Computed values

1. amorphous In-Ga-Zn oxide (In:Ga:Zn = 1:2:1), O atom (bonded to 1 In and 2 Ga; to 2 In and 2 Ga without the defect; 3.34 Å from the defect) at an O vacancy holding one H (charge -1; as H on metal; the missing O was bonded to 1 In and 2 Ga; nearest metals Ga at 1.7 Å, Ga at 2.1 Å, Ga at 2.5 Å, In at 3.2 Å and In at 3.4 Å): r2SCAN (remark: such values missed their lab check; a learned potential made the glass; metals trap two of the electrons, and in HSE06 such forms are almost never as stable as charge +1; includes a lasting rearrangement of the glass) ¹⁷O NMR quadrupolar coupling parameter C_Q 4.67 MHz, quadrupole asymmetry parameter η 0.85
2. dissociation of Ru(acac)3* into Ru(acac)2* and acac* on Ru(10-15) with 5.9 preadsorbed Al atoms per nm², 1.69 nm² cell, acac: acetylacetonate: harmonic transition-state theory on r2SCAN+rVV10//rev-vdW-DF2 (remark: the same calculation in rev-vdW-DF2 missed its lab check on clean surfaces' barriers; a lower path, on which other bonds change too, may exist; may be too fast, as any rise to the separated fragments isn't counted) base-10 logarithm of the forward reaction rate constant in s⁻¹ at 200 °C -4.2, base-10 logarithm of the forward reaction rate constant in s⁻¹ at 300 °C -1.0, base-10 logarithm of the forward reaction rate constant in s⁻¹ at 400 °C 1.2, log10 γ at 300 °C, γ = reaction probability per gas-surface collision 0.0
3. H-terminated Si(111) (initially one H per surface Si) with 7.8 H atoms per nm² replaced by I, recoil ejection of I from the surface, one trajectory with 3.238 eV imparted along the outward normal to the topmost atom, I, held to the surface by 1 I-Si bond, 1.15 nm² surface cell at 0 K: r2SCAN molecular dynamics I kinetic energy perpendicular to the surface at 23.68 fs 2.62 eV, I kinetic energy perpendicular to the surface at 51.5 fs 1.78 eV, I kinetic energy perpendicular to the surface at 87.27 fs 1.07 eV, I kinetic energy perpendicular to the surface at 131 fs 0.76 eV, I kinetic energy perpendicular to the surface at 178.69 fs 0.56 eV
4. Ni2Al3 (P-3m1), Nb migration by the vacancy mechanism, on Al's site, paired with a vacancy of Al: r2SCAN (remark: this method missed its lab check; a structure wasn't relaxed in its final electronic state; an upper bound) Q at fixed vacancy concentration 0.59 eV
5. reaction of HF with Si(OH)3–OSi(OH)3 (model compound for SiO2) that cleaves the Si–O linkage in aqueous solution, 1 extra explicit H2O, 1 M etchant, associative mechanism: PBE0-D3(BJ)/SMD//B3LYP-D4 (remark: this method missed its lab check; in ωB97M-V/SMD it lies below a neighboring minimum, so is no barrier from that side) Gibbs free energy of the fourth transition state (Si-O bond cleavage) relative to the separated reactants at 25 °C 38.2 kJ/mol
6. Rh(CH2CHCH2)(CO)2 adsorbed on Al/Rh-terminated RhAl(110) precovered with 5.9 CH3 per nm², 1.01 nm² cell: rev-vdW-DF2 (remark: this method missed its lab check on clean surfaces) adsorption energy E_ads (negative = bound) -2.17 eV, adsorption energy penalty vs. the clean surface (positive = weaker binding) 0.79 eV
7. gas-phase dissociative electron attachment e⁻ + Ta(NEt)I3 → TaI3 + NEt⁻: CCSD(T)//ωB97X-D3(BJ) (remark: not checked against measurements; a ground state's spin is unsure; spin-contaminated) minimum energy thermochemically required for the reaction at 0 K 6.27 eV
8. interstitial H near the HfO2–GaAs(001) interface (Ga-terminated GaAs), 2.5 Å into the GaAs from interface 2, the lower cation-terminated (001) face of GaAs against HfO2, bonded to 1 As at charge +1, bonded to 1 Ga at charge -1: HSE06 (remark: one site in one model; this method missed its lab check) (+1/-1) charge transition level above the VBM of GaAs 0.72 eV, trap depth below the GaAs conduction band edge, +1/-1 transition 0.53 eV, ε(+1/-1) − E_VBM, a-HfO2 2.93 eV, E_CBM(a-HfO2) − ε(+1/-1) 2.62 eV
9. InP, S_i diffusion, path: the lowest for long-range travel, charge 0: PBEsol activation barrier for hopping 0.79 eV
10. β-Si3N4(0001) with NH2 and NH coverages of 6.0 and 6.0 nm⁻², band of the antisymmetric Si-N stretch of NH bonded to two Si (one mode per cell) at the reacting site after the step N-H* + SiCl4 → N-SiCl3* + HCl, A_cell = 1.5 nm²: PBEsol (remark: such values missed their lab check in r2SCAN+rVV10; the product may have lower forms) harmonic wavenumber 1023 1/cm
11. cubic O3Sc2 (Ia-3, #206), platinum interstitial: G₀W₀@r2SCAN + r2SCAN relaxation energies (remark: a lower state may be missing; spin-orbit coupling matters here, and is left out; less sure for a partly filled d or f shell; the host's gap may be too narrow; not converged with the cell's size; not checked against measurements) (2+/0) transition level above the valence band 2.80 eV
12. GaN(0001), with three F for every four top Ga atoms, ligand transfer F* + Si(CH3)4 → CH3* + SiF(CH3)3, which hands CH3 to a top Ga atom (originally bonded to 3 N and 3 F), 1.40 nm² cell: ωB97M-V//r2SCAN+rVV10 (remark: not checked against measurements; other bonds change too; the polar slab has an unscreened field) ΔE_r from the lowest-energy bound state found to the separated products 1.44 eV
13. non-crystalline In–Ga–Zn oxide with [In]:[Ga]:[Zn] = 2:1:1, O atom (bonded to 3 In and 1 Ga; to 3 In, 1 Ga and 1 Zn without the defect; 3.21 Å from the defect) at interstitial H (charge -1; as a hydroxyl; nearest metals In at 2.4 Å, Ga at 2.5 Å, In at 2.8 Å, In at 2.8 Å and In at 3.2 Å): HSE06 on r2SCAN geometries (remark: such values missed their lab check; a learned potential made the glass; it may ionize in a larger cell; metals trap two of the electrons, and in HSE06 such forms are almost never as stable as charge +1; includes a lasting rearrangement of the glass) ¹⁷O NMR quadrupolar coupling parameter C_Q 2.53 MHz
14. α-cristobalite SiO2(101) with 4.9 single silanols per nm², band of the antisymmetric C-H stretch of CH3 bonded to Si (6 modes per cell) at the reacting site before the step O-SiMe3* + HfCl4 → O-HfCl3* + SiMe3Cl (earlier: SiMe3(NMe2) binds at O-H and loses NMe2 as HNMe2), 1.6 nm² cell: rev-vdW-DF2 (remark: not checked against measurements) surface-normal component of the infrared intensity per cell 14 km/mol
15. m-HfO2, complex of strontium incorporated on the hafnium sublattice and tantalum incorporated on the hafnium sublattice, charge 0, spin 1/2, about C1 symmetry, nucleus: Hf with 7 O at 2.03 to 2.23 Å, 3.09 Å from the atom with the most spin: PBEsol on HSE06 geometries (remark: the isotropic part lacks core polarization) isotropic component of the ¹⁷⁷Hf hyperfine tensor -7.02 MHz, ¹⁷⁷Hf anisotropic hyperfine parameter b (A∥ = a + 2b) -0.28 MHz
16. clean wz-ZnO(10-10) surface, ordered monolayer of the carboxylic acid C9H18O2 (R-COOH → RCOO* + H*, R = octyl, H* on a surface anion), 3-molecule cell, 4.47 molecules/nm²: BEEF-vdW on rev-vdW-DF2 geometries (remark: this kind of calculation missed its lab check; such changes were mostly too negative) work function shift relative to the uncoated surface, from the vacuum potential step in the absence of band bending -0.52 eV
17. porous organosilicate glass (SiCOH) with two methyl groups to three Si (modelled as Si27C18O45H54), reaction Si-CH3 + HBr → Si-Br + CH4 of one molecule with one Si-CH3 bond, at one 1.84 Å bond picked for a low transition state, with the attacked Si bonded to 3 O and 1 C, and the leaving C to 3 H and 1 Si at angles of 111°, 111° and 112° to the bond: r2SCAN+rVV10 (remark: this method missed its lab check on reaction energies; the glass is a bond-switching model) reaction free energy ΔG (T = 25 °C, p = 1 bar for each gas, byproduct desorbed into the gas) -0.92 eV, reaction free energy ΔG (T = 400 °C, p = 1 bar for each gas, byproduct desorbed into the gas) -0.88 eV, reaction free energy ΔG (T = 900 °C, p = 1 bar for each gas, byproduct desorbed into the gas) -0.78 eV
18. Mo (Im-3m, #229), (100) cleavage with Nb replacing Mo atoms at the fracture plane, 2.52 Nb atoms/nm² (1 per 4 primitive surface cells), charge-neutral supercell, cleaved between atomic layers 1.58 Å apart: PBEsol on rescaled r2SCAN geometries (remark: not checked against measurements; may be of another magnetic state) ideal work of separation to form two relaxed surfaces 7.03 J/m²
19. extra O atom at an interstitial site near the amorphous Al2O3/amorphous InGaZnO4 interface, d = 6.0 Å from interface 2 into the a-InGaZnO4, bonded to 2 O (charge +2), bonded to 1 Ga, 3 In and 1 Zn (charge -2): HSE06 (remark: one site in one model; the defect moves or rebonds away from this site) net spin magnetic moment in charge state 0 0.00 μB, nearest-neighbor distance of the O atom, to Ga, charge state 0 1.807 Å, IAO-based partial atomic charge on O at total charge 0 -0.81 e
20. the reaction Si2H6* → SiH3SiH2* + H* on Ir(211) precovered with 1.6 acac per nm², 1.82 nm² cell, acac: acetylacetonate: harmonic transition-state theory on rev-vdW-DF2 (remark: this method missed its lab check on clean surfaces' barriers; the layer has a lower arrangement that the search missed; the search may have missed a lower arrangement of the layer; the saddle is mainly another motion than the bond's breaking; may be too fast, as any rise to the separated fragments isn't counted; a reactant or product has no intact minimum) base-10 logarithm of the reaction probability per incident gas molecule at 300 °C, if not blocked by the layer -0.2
21. Ni3Si (Pm-3m, #221), ruthenium diffusion by exchange with a vacancy, Ni sublattice, paired with V_Ni, rich limits at the elemental references or the onset of spontaneous vacancy formation, other compounds not considered: r2SCAN (remark: this method missed its lab check; an upper bound; diffusion in real samples may be far faster) Q with thermal equilibrium vacancies (Ni-rich limit) 2.66 eV, Q with thermal equilibrium vacancies (Si-rich limit) 2.08 eV
22. the aqueous oxidation of the Cd-Se bond of Cd(OH)(H2O)2-SeH (a cluster model of CdSe) by H2O2, 3 further explicit waters, etchant at 1 mol/L, multistep oxidation: LC-ωPBE-D3(BJ)/SMD//B3LYP-D4 (remark: this method missed its lab check; the metal has fewer neighbors than in many solids, so may react far more easily than its film; the metal may hold too few waters; ωB97M-V's barriers on metals are below measured ones) overall free-energy barrier ΔG‡ (25 °C, largest climb from the reactants or any earlier minimum) 140.7 kJ/mol, log10(k_Eyring/s⁻¹) per bond at 25 °C with 1 mol/L etchant -11.9
23. As-site-doped BAs (F-43m) with 5.7×10²⁰ C atoms per cm³ (1.56% of that sublattice), periodically doped with neutral impurities, r2SCAN cell parameters from before doping, excluding SOC: LAK on r2SCAN geometries (remark: not checked against measurements) ratio of doped to pristine band group velocity at the Fermi level, with supercell folding corrected for 0.99, unfolded spectral weight at the Fermi wave vector k_F 98 %, site-projected band weight on C (Fermi surface) 1.1 %, projected weight of the undoped band on the atom to be replaced, at the Fermi surface 0.8 %
24. the reaction 2 MoCl4(g) + 8/3 NH3(g) → Mo2N(s) + 5/6 N2(g) + 8 HCl(g): RPBE//rev-vdW-DF2 (remark: this method missed its lab check, putting depositions too far uphill) reaction energy (electronic) 3.09 eV, ΔG at 200 °C with each gas at 1 bar 0.04 eV, ΔG at 300 °C with each gas at 1 bar -0.43 eV, ΔG at 400 °C with each gas at 1 bar -0.91 eV